crystal & space group & theory & bulk modulus [GPa] \\
\hline
PoPBr & P3m1 & vdW-DF-cx & 48 \\